{"formula": "YAlB4", "sg": "Cmmm", "xc": "r2SCAN", "mean imaginary dielectric constant ε₂ due to interband transitions at wavelengths of 800 to 2500 nm": 28}
{"formula": "YPdP", "sg": "P6_3/mmc", "xc": "r2SCAN", "mean imaginary dielectric constant ε₂ due to interband transitions at wavelengths of 800 to 2500 nm": 8.8}
{"formula": "CoRh2Al8", "sg": "Immm", "xc": "r2SCAN", "mean imaginary dielectric constant ε₂ due to interband transitions at wavelengths of 800 to 2500 nm": 31}
{"formula": "NiSnTe", "sg": "Pca21", "xc": "r2SCAN", "mean imaginary dielectric constant ε₂ due to interband transitions at wavelengths of 800 to 2500 nm": 32}
{"formula": "Sc6SnAs2S3", "sg": "C2/m", "xc": "r2SCAN", "mean imaginary dielectric constant ε₂ due to interband transitions at wavelengths of 800 to 2500 nm": 11}
{"formula": "ordered Zr0.5Ti0.5V2", "sg": "I-4m2", "xc": "r2SCAN", "mean imaginary dielectric constant ε₂ due to interband transitions at wavelengths of 800 to 2500 nm": 51}
{"formula": "Sc4C2SbS", "sg": "P-6m2", "xc": "r2SCAN", "mean imaginary dielectric constant ε₂ due to interband transitions at wavelengths of 800 to 2500 nm": 15}
{"formula": "Ba2Pt", "sg": "R-3m", "xc": "r2SCAN+rVV10", "mean imaginary dielectric constant ε₂ due to interband transitions at wavelengths of 800 to 2500 nm": 18}
{"formula": "Ce3Ga4Cl", "sg": "I4/mcm", "xc": "r2SCAN", "mean imaginary dielectric constant ε₂ due to interband transitions at wavelengths of 800 to 2500 nm": 27}
{"formula": "Sr2Ag4SnSb3", "sg": "P-4m2", "xc": "r2SCAN+rVV10", "mean imaginary dielectric constant ε₂ due to interband transitions at wavelengths of 800 to 2500 nm": 21}
{"formula": "TiVInC", "sg": "P-6m2", "xc": "r2SCAN", "mean imaginary dielectric constant ε₂ due to interband transitions at wavelengths of 800 to 2500 nm": 31}
{"formula": "Hf2MoGa", "sg": "P4/mmm", "xc": "r2SCAN", "mean imaginary dielectric constant ε₂ due to interband transitions at wavelengths of 800 to 2500 nm": 27}